{"formula": "Mo(110) with no preadsorbed species", "case": "band of the symmetric Mo-C stretch of C bonded to three Mo, O and Ru (mixed with the antisymmetric Ru-C stretch of C bonded to three Mo, O and Ru; the lower in wavenumber of 2 such; one mode per cell) at the reacting site after the step Ru(dmbd)(CO)3 → Ru(dmbd)(CO)2* + CO* (dmbd = 2,3-dimethylbutadiene), 1.1 nm² cell", "xc": "rev-vdW-DF2", "remark": "not checked against measurements; the product may have lower forms", "infrared band strength per cell for out-of-plane polarisation [km/mol]": 1.2}
{"formula": "α-cristobalite SiO₂(101) surface with 4.9 single silanol groups per nm²", "case": "band of the antisymmetric W-F stretch of F bonded to W (mixed with the motion of the slab's own bonds; the higher in wavenumber of 2 such; 2 modes per cell) at the reacting site after the step O-SiMe3* + WF6 → O-WF5* + SiMe3F (earlier: SiMe3(NMe2) binds at O-H and loses NMe2 as HNMe2), 1.6 nm² cell", "xc": "GGA-PBEsol", "remark": "not checked against measurements; the product may have lower forms; less sure, as it couples to atoms that were held", "infrared band strength per cell for out-of-plane polarisation [km/mol]": 38}
{"formula": "a-Si₃N₄ with 4.3 NH₂ sites/nm² and 4.3 NH sites/nm²", "case": "band of the antisymmetric N-H stretch of NH2 bonded to Si (the higher in wavenumber of 2 such; one mode per cell) at the reacting site before the step N-H* + SiMe3(NMe2) → N-SiMe3* + HNMe2, 1.2 nm² cell", "xc": "GGA-PBEsol", "remark": "not checked against measurements; one small patch, and a learned potential made the glass", "infrared band strength per cell for out-of-plane polarisation [km/mol]": 3.9}
{"formula": "Ru(0001) with 0.25 ML of O in hcp hollows, (2×2)", "case": "band of the in-plane vibration of H bonded to three Ru (the lower in wavenumber of 2 such; one mode per cell) at the reacting site after the step Pt(MeCp)Me3 → C9H15Pt* + H* (Pt(MeCp)Me3 dissociates at a C-H bond of the ring's methyl), 1.0 nm² cell", "xc": "GGA-PBEsol", "remark": "not checked against measurements; the product may have lower forms", "infrared band strength per cell for out-of-plane polarisation [km/mol]": 0.0}
{"formula": "hydroxylated (1̄11) surface of monoclinic HfO₂ with 2.3 terminal OH/nm² and 2.3 bridging OH/nm²", "case": "band of the bend of OH bonded to two Hf (the 3rd highest in wavenumber of 6 such; one mode per cell) at the reacting site after the step O-H* + TaCl5 → O-TaCl4* + HCl, 1.3 nm² cell", "xc": "GGA-PBEsol", "remark": "not checked against measurements; the product may have lower forms; rough, from few k-points", "integrated IR absorption intensity per cell, summed over both in-plane polarisations [km/mol]": 150}
{"formula": "H-passivated Ge(100)-2×1 surface made up of H–Ge–Ge–H dimers", "case": "band of the rock of CH3 bonded to C (mixed with the skeletal bend at N bonded to two C and Hf; skeletal bend at Hf bonded to Ge and three N; the 3rd highest in wavenumber of 3 such; 2 modes per cell) at the reacting site after the step Ge-H* + Hf(NEtMe)4 → Ge-Hf(NEtMe)3* + HNEtMe, 1.3 nm² cell", "xc": "GGA-PBEsol", "remark": "not checked against measurements; the product may have lower forms", "infrared band strength per cell for out-of-plane polarisation [km/mol]": 1.3}
{"formula": "amorphous InGaZnO₄ with a surface OH density of 6.9 nm⁻²", "case": "band of the bend of OH bonded to Ga and Ti (the lower in wavenumber of 2 such; one mode per cell) at the reacting site after the step O-H* + TiCl4 → O-TiCl3* + HCl, 1.2 nm² cell", "xc": "GGA-PBEsol", "remark": "not checked against measurements; one small patch, and a learned potential made the glass; the product may have lower forms", "infrared band strength per cell for out-of-plane polarisation [km/mol]": 12}
{"formula": "slab of Si(001) with an otherwise unterminated 2×1 surface", "case": "band of the bend of SiH bonded to three Si (4 modes per cell) at the reacting site before the step H* + H* → H2(g) (at the two atoms of one dimer (Si-H and Si-H)), 2.4 nm² cell", "xc": "GGA-PBEsol", "remark": "not checked against measurements", "infrared band strength per cell for out-of-plane polarisation [km/mol]": 0.2}
{"formula": "hydroxylated α-Al₂O₃(0001) surface with 15.3 bridging OH groups per nm²", "case": "band of the C-H stretch of CH bonded to two C and Ru (the lower in wavenumber of 2 such; 3 modes per cell) at the reacting site after the step Ru(chd)(CO)3 → Ru(chd)(CO)2* + CO (chd = 1,3-cyclohexadiene), 1.4 nm² cell", "xc": "r²SCAN+rVV10", "remark": "not checked against measurements; the product may have lower forms", "infrared band strength per cell for out-of-plane polarisation [km/mol]": 11}